Computed values

CoNi2 [Cmcm] by DFT (r2SCAN) → resistivity–mean free path product along the worst axis 7.16 ×10⁻¹⁶ Ω m², current spin polarization 59 %
Pt5GeP [P4/mmm] by DFT (r2SCAN) → shortest Pt–P bond length 2.43 Å, shortest Pt–Ge bond length 2.76 Å
Pd6Ba2SbTe [C2/m] by DFT (r2SCAN) → unscreened plasma frequency 2.64 eV, Fermi velocity vF (rms) 4.40 ×10⁵ m/s, figure of merit ρ0λ 32.6 ×10⁻¹⁶ Ω m², smallest principal plasma frequency 2.41 eV, maximum plasma frequency 2.86 eV, best-axis ρλ 28.2 ×10⁻¹⁶ Ω m²
C14H22Cl4N2NiO10 [P-1] by r2SCAN+rVV10 → μ_0M_s 0.044 T
bismuth indium telluride Bi2InTe4 [R-3m] by r2SCAN+rVV10 → Im ε_inter at ħω = 3 eV 28, Im ε_inter at ħω = 5 eV 2.7
Y-Sc-Ru-Rh compound YScRuRh [P4mm] by DFT (r2SCAN) → N_4d(EF) of Y in states/(eV·Y atom) 0.42, N_3d(EF) of Sc in states/(eV·Sc atom) 0.32, N_4d(EF) of Ru in states/(eV·Ru atom) 0.35, N_4d(EF) of Rh in states/(eV·Rh atom) 0.34
Li-Mg-Sn compound Li6MgSn2 [Pnnm] by hybrid DFT (HSE06) → calculated Eg 0.00 eV
Ta-V-Ir compound TaVIr2 [P4/mmm] by r2SCAN + SOC → orbital contribution to the V magnetic moment with spins oriented along the c axis 0.059 Bohr magnetons, orbital moment per V atom (M ∥ a) 0.022 Bohr magnetons
Sc3Cu8In [P3m1] by DFT (r2SCAN) → N_3d(EF) of Sc in states/(eV·Sc atom) 0.97, N_3d(EF) of Cu in states/(eV·Cu atom) 0.12, N_5s(EF) of In in states/(eV·In atom) 0.039, N_5p(EF) of In in states/(eV·In atom) 0.36
Li-Tl-Pb compound Li4Tl3Pb [I4/mmm] by DFT (r2SCAN) → spectral width of the indefinite-permittivity range 0.00 eV, average interband ε₂ between 800 and 2500 nm 55
Cs2NaMnC6N6 [P2_1/c] by DFT (r2SCAN) → energy above hull (E_hull) 138 meV atom⁻¹, E_coh 5.21 eV per atom, mass density 2.59 g/cm³
C12H12Cl3N2Sb [P-1] by r2SCAN+rVV10 → elastic constant C11 49.0 GPa, elastic constant C12 31.8 GPa, elastic constant C13 5.1 GPa, elastic constant C22 35.2 GPa, elastic constant C23 8.8 GPa, elastic constant C33 14.4 GPa